Calculated properties

Crystal  Space group  Case  Theory  Remark  Result  observed
Ba2MgAu4Ge3  C222  In atom occupying a Ge lattice site (In_Ge) (5-fold site), on 1 of 9 sublattice sites  HSE  doubtful: it includes the strain energy of another functional's geometry  ΔE_sub -0.16 eV  -
KTaO3  Pm-3m  Cr substituting for Ta, 25% Cr  HSE  -  computed largest E_g near the Fermi energy 2.328 eV; computed gap between the highest occupied and lowest unoccupied levels 2.328 eV; net spin magnetic moment per cell 1 μB; maximum local spin moment 1.045 μB  undoped KTaO3 (perovskite, Pm-3m): band gap 3.5 eV (approximate)
NiCu6Ru2  Immm  -  PET-OMat-S (machine-learned potential)  -  bulk modulus K 169 GPa  -
ZrTi3Pt4Si4  Pm  Mg atom occupying a Ti lattice site (Mg_Ti) (site 1 of 3), on 1 of 6 sublattice sites  r²SCAN  -  lattice parameter a 6.414 angstrom; unit-cell edge length b 3.861 angstrom; unit-cell parameter c 7.419 angstrom; mean distance between the dopant and its 15 nearest neighbours 2.991 angstrom; relative change in volume per atom 0.932 %  -
Au2Zn3 (100)  Fdd2  6.9 Å thick film  MACE-MPA-0 (machine-learned potential)  -  γ_surf 0.56 J/m^2  -
cinnabar (mercury(II) sulfide)  -  Te atom occupying a S lattice site (Te_S), on 1 of 12 sublattice sites  r²SCAN+D3(BJ)  doubtful: two programs disagree under rev-vdW-DF2  lattice parameter a 4.238 angstrom  -
Cs3IrH6 (110)  Fm-3m  9.5 Å thick film  GGA-PBEsol  -  computed band-gap energy 1.67 eV  -
VIr6Rh  P4/mmm  neutral vanadium-on-Ir antisite defect (next to 8 Ir, 2 Rh and 2 V), 32-atom supercell, referenced to the pure elements  GGA-PBEsol  -  E_form -1.04 eV  -